{"formula": "bøgvadite (Al4SrBa2Na2F20)", "xc": "r2SCAN shifted to the HSE06 gap", "refractive index at long wavelengths": 1.42, "electronic permittivity": 2.03, "refractive index at 589 nm": 1.43, "birefringence at long wavelengths": 0.005, "birefringence at 589 nm": 0.006, "Abbe number": 120, "experiment": "Al4SrBa2Na2F20 (bøgvadite): refractive index = 1.439 (single crystal, at 589 nm, greatest principal value)"}
{"formula": "Bi3TeSe3", "sg": "P21/m, No. 11", "xc": "r2SCAN+rVV10", "mean Bader basin volume (Bi) [Å³]": 26.2, "mean Bader basin volume (Te) [Å³]": 34.9, "mean Bader basin volume (Se) [Å³]": 36.3}
{"formula": "La5SrSe8", "sg": "I-4, No. 82", "xc": "r2SCAN+rVV10", "bulk modulus [GPa]": 66}
{"formula": "ZnPtSi", "sg": "Pnma, No. 62", "xc": "DFT (r2SCAN)", "permittivity at 633 nm (ε1)": -1.0, "permittivity at 633 nm (ε2)": 21}
{"formula": "inverse spinel copper(II) gallate", "sg": "P4122, No. 91", "xc": "DFT (r2SCAN)", "electron density of states mass [m_e]": 24, "effective density of conduction states at 300 K [per cm³]": 3e+21, "distance to the next conduction band of its spin [eV]": 0.00, "hole mass [m_e]": 43, "hole density of states mass [m_e]": 33, "effective density of valence states at 300 K [per cm³]": 4.7e+21}
{"formula": "Hf2RhN2", "sg": "I4/mmm, No. 139", "xc": "DFT (r2SCAN)", "nearest neighbours (Rh–N) [Å]": 2.10, "nearest neighbours (Hf–N) [Å]": 2.22}
{"formula": "Rb2NaVOF5", "sg": "I4mm", "xc": "r2SCAN+U", "field gradient Vzz (O) [×10²¹ V/m²]": -2.22, "field gradient's asymmetry (O)": 0.00, "quadrupole coupling size (O) [MHz]": 1.38, "highest NQR line (O) [MHz]": 0.413}
{"formula": "FrCuThTe3", "sg": "Cmcm", "xc": "r2SCAN+rVV10", "volume [Å³ per atom]": 37}
{"formula": "PdScAs", "sg": "P21/m, No. 11", "xc": "DFT (r2SCAN)", "mean Bader basin volume (Sc) [Å³]": 11.0, "mean Bader basin volume (Pd) [Å³]": 18.8, "mean Bader basin volume (As) [Å³]": 21.4}
{"formula": "LaCaB12", "sg": "P4/mmm, No. 123", "xc": "DFT (r2SCAN)", "shear modulus [GPa]": 115, "Young's modulus [GPa]": 282, "Poisson ratio": 0.22, "density [g/cm³]": 3.60, "hydrostatic bulk modulus [GPa]": 168, "universal anisotropy index": 1.8}
{"formula": "InAg2La3", "sg": "P4/mmm, No. 123", "xc": "DFT (r2SCAN)", "electrons per atom (filled shells, In 5s)": 1.2, "band centre from the Fermi level (filled shells, In 5s) [eV]": -5.35, "electrons per atom (filled shells, In 5p)": 2.0, "band centre from the Fermi level (filled shells, In 5p) [eV]": -1.46}
{"formula": "PbSr2Te3", "sg": "Immm, No. 71", "xc": "r2SCAN+rVV10", "formation energy [eV per atom]": -1.5}
{"formula": "SnTl2Cl4F2", "sg": "C2/m, No. 12", "xc": "r2SCAN+rVV10 shifted to the HSE06 gap", "onset of direct absorption at 1 per μm [eV]": 5.02, "theoretical onset above band gap [eV]": 1.03, "onset of direct absorption at 10 per μm [eV]": 5.61, "direct absorption at 589 nm [per μm]": 0.00, "efficiency of an ideal solar cell 0.5 μm thick by direct absorption [%]": 0.0}
{"formula": "TiCuTeO6", "sg": "C2/c, No. 15", "xc": "r2SCAN+U", "Curie Weiss temperature [K]": -14}
{"formula": "TiTeSe4", "sg": "C2/m, No. 12", "xc": "hybrid DFT (HSE06)", "theoretical band gap [eV]": 0.5}
{"formula": "Zn3Au2La", "sg": "P6/mmm, No. 191", "xc": "DFT (r2SCAN)", "nearest neighbours (Au–Zn) [Å]": 2.72, "nearest neighbours (La–Au) [Å]": 3.16}
{"formula": "Ca6Pt3Ag", "sg": "P21/m", "xc": "DFT (r2SCAN)", "states at the Fermi level per eV per atom of its element (Ca 3d)": 0.36, "states at the Fermi level per eV per atom of its element (Pt 5d)": 0.095, "states at the Fermi level per eV per atom of its element (Ag 4d)": 0.031}
{"formula": "CuPd6Co2", "sg": "P-6m2, No. 187", "xc": "DFT (r2SCAN)", "plasma frequency [eV]": 5.52, "rms Fermi velocity [×10⁵ m/s]": 4.47, "resistivity times mean free path [×10⁻¹⁶ Ω m²]": 8.31, "lowest plasma frequency [eV]": 2.50, "highest plasma frequency [eV]": 6.52, "resistivity times mean free path along best axis [×10⁻¹⁶ Ω m²]": 5.93}
{"formula": "K2CrCl4", "sg": "P4/mmm", "xc": "r2SCAN+U+rVV10", "nearest neighbours (Cr–Cl) [Å]": 2.35, "nearest neighbours (K–Cl) [Å]": 3.21}
{"formula": "Pt3Rh", "sg": "Cmmm, No. 65", "xc": "DFT (r2SCAN)", "mean Bader charge (Rh) [e]": 0.24, "mean Bader charge (Pt) [e]": -0.08}
{"formula": "CrMn3S8", "sg": "R-3m, No. 166", "xc": "r2SCAN+rVV10", "nearest neighbours (Mn–S) [Å]": 2.33, "nearest neighbours (Cr–S) [Å]": 2.36}
{"formula": "Ca2MgAgN", "sg": "P4/mmm", "xc": "DFT (r2SCAN)", "unscreened plasma energy of free electrons [eV]": 3.94, "least unscreened plasma energy over polarisations [eV]": 3.31, "lowest plasmon [eV]": 1.73, "width of clear window above plasmon [eV]": 0.00, "sunlight absorbed by an opaque piece [%]": 46, "daylight through a 10 nm film [%]": 53}
{"formula": "ScRbCs2Br6", "sg": "Pmmn, No. 59", "xc": "r2SCAN+rVV10", "band centre from the valence band top (filled shells, Br 4p) [eV]": -1.10}
{"formula": "Rb2KCrI6", "sg": "R-3", "xc": "r2SCAN+U+rVV10", "electron mass (in the ab plane) [m_e]": 2.0, "electron mass (along c) [m_e]": 1.4}